First-principles data

With DFT (r2SCAN), we obtain for Zn₂CrN₃ in Cmc2₁ (temperature: 300 K) a frequency below which phonons contribute 50% of κL in 100 nm grains of 86 cm^-1 and a frequency below which phonons contribute 90% of κL in 100 nm grains of 170 cm^-1.

Calculations on Zr₄O₅N₂ in I4cm with DFT (r2SCAN) yield a frequency of the most intense Raman mode of 454 cm^-1, a percentage of the total Raman spectral area in the strongest line of 13, a scattering efficiency of the strongest Raman-active phonon of 210 ×10⁻⁹ per cm per sr, a sum of the scattering efficiencies of all Raman lines of 1700 ×10⁻⁹ per cm per sr and an average ion-clamped dielectric constant of 5.98.